DFT results

TiFeCo4 intermetallic (F-43m, #216), Au dopant on a Co site (Au_Co), 1-in-16 replacement | GAM (remark: doubtful) | DOS near E_F (about ±0.4 eV): 1.174 states/eV per atom | electron spin polarization in an energy window around E_F: -61.44 % | total magnetic moment per cell: 31.38 μ_B | largest atomic spin magnetic moment: 2.970 μ_B
S6Sn3Te2Ti (P3m1, #156), neutral interstitial Te (Te_i), periodic cell with 36 atoms | HISS (remark: doubtful: the cells may differ in a second way, such as a distortion that only some of them made, so their differences needn't come from the stated change) | DOS near E_F (about ±0.4 eV): 0.256 states/eV per atom
Si2GeSn (R-3m), Co substituting for Si (next to 3 Ge and 1 Sn), 1 in 16 | MS-B86bl | DOS near E_F (about ±0.4 eV): 0.153 states/eV per atom
Y3Al2 intermetallic (P4/mbm, #127), neutral H interstitial (H_i), periodic cell with 30 atoms | DFT (r2SCAN) | DOS near E_F (about ±0.4 eV): 0.986 states/eV per atom
lanthanum ruthenium copper oxide LaRu4Cu3O12 (Im-3, #204), F dopant on an O site (F_O), 1-in-24 replacement | hybrid DFT (HSE06) (remark: doubtful: the cell isn't fully relaxed) | DOS near E_F (about ±0.4 eV): 0.327 states/eV per atom
As3Mo4P (Pm, #6) | r2SCAN+SOC (remark: doubtful: the average over energy may be far from the value at the Fermi level itself, and can even change the other way) | DOS near E_F (about ±0.4 eV): 0.592 states/eV per atom
Pt2CuAl6 (Immm), neutral Pt-on-Cu antisite, 36-atom cell | DFT (PBEsol) | DOS near E_F (about ±0.4 eV): 0.392 states/eV per atom
1T'-TaTe2 (C2/m), Sb substituting for Te (site 3 of 3), 1 in 18 | r2SCAN+SOC | DOS near E_F (about ±0.4 eV): 0.397 states/eV per atom
WCo4Rh4 intermetallic (Cm, #8) | DFT (r2SCAN) | DOS near E_F (about ±0.4 eV): 0.914 states/eV per atom | electron spin polarization in an energy window around E_F: -48.05 % | largest atomic spin magnetic moment: 2.042 μ_B
tungsten titanium carbide WTi3C4 (I4/mmm, #139), Re dopant on a W site (Re_W), 1-in-4 replacement | DFT (LDA) | DOS near E_F (about ±0.4 eV): 0.299 states/eV per atom
Ba5SrMg4 intermetallic (P4/mmm, #123), Li dopant on a Mg site (Li_Mg) (site 1 of 2), 1-in-16 replacement | vdW-DF3-opt1 | DOS near E_F (about ±0.4 eV): 1.117 states/eV per atom
Hf3ZrMn2 intermetallic (P4/mmm, #123), neutral Mn antisite on the Hf site (Mn_Hf) (14-fold site), periodic cell with 24 atoms | DFT (r2SCAN) | DOS near E_F (about ±0.4 eV): 1.192 states/eV per atom | electron spin polarization in an energy window around E_F: -33.47 % | largest atomic spin magnetic moment: 3.682 μ_B
NbRh intermetallic (P4/mmm, #123), Ta dopant on a Nb site (Ta_Nb), 1-in-16 replacement | DFT (r2SCAN) | DOS near E_F (about ±0.4 eV): 0.826 states/eV per atom
CHfN2Ti2 (P-3m1, #164) | TASK | DOS near E_F (about ±0.4 eV): 0.313 states/eV per atom
C5GeSi6 (P-4m2, #115) | DFT (LDA) | DOS near E_F (about ±0.4 eV): 0.127 states/eV per atom
WNbCo3Al3 intermetallic (P4mm, #99) | DFT (r2SCAN) (remark: doubtful: a missing or small moment may come from starting with too little spin, or none) | DOS near E_F (about ±0.4 eV): 0.816 states/eV per atom
C2HfN2Ti3 (R-3m, #166), neutral Ti vacancy defect (Vac_Ti) (next to 3 C and 3 N), periodic cell with 32 atoms | r2SCAN+D3(BJ) | DOS near E_F (about ±0.4 eV): 0.256 states/eV per atom
Mg5In intermetallic (Amm2, #38) | DFT (PBEsol) | DOS near E_F (about ±0.4 eV): 0.398 states/eV per atom
1T-PtSe2 (P-3m1, #164), Mg dopant on a Pt site (Mg_Pt), 1-in-9 replacement | HISS | DOS near E_F (about ±0.4 eV): 0.188 states/eV per atom
Ba6Ca2ClO17Ru4 (C2/m, #12) | DFT (PBEsol) | DOS near E_F (about ±0.4 eV): 0.574 states/eV per atom
titanium tantalum tungsten carbide Ti3TaWC5 (R3m, #160), neutral C vacancy defect (Vac_C) (site 2 of 5), periodic cell with 40 atoms | r2SCAN+SOC | DOS near E_F (about ±0.4 eV): 0.285 states/eV per atom
Al2C3Hf8N3 (P-3m1, #164), P dopant on a N site (P_N) (site 2 of 2), 1-in-9 replacement | DFT (r2SCAN) | DOS near E_F (about ±0.4 eV): 0.252 states/eV per atom
V3Cu2 intermetallic (I4/mmm, #139), Zn dopant on a Cu site (Zn_Cu), 1-in-10 replacement | HISS | DOS near E_F (about ±0.4 eV): 0.475 states/eV per atom
MgAlScCd intermetallic (I4/mmm, #139) | DFT (PBEsol) | DOS near E_F (about ±0.4 eV): 0.451 states/eV per atom